1. CsAcSSe (R3m): PBEsol (remark: doubtful) harmonic average of the effective mass of holes over crystal directions 0.882 m_0
2. L12 Pt3Sn (Pm-3m): HISS DOS near EF (about ±0.4 eV) 0.228 states/eV per atom, highest zone-center phonon frequency of the computed cell 188.4 1/cm
3. Ga2Al4P3Sb3 (P-4m2): PBEsol incompressibility 67 GPa
4. GaAl2PAs2 (P3m1): HSE06 computed Eg 1.96 eV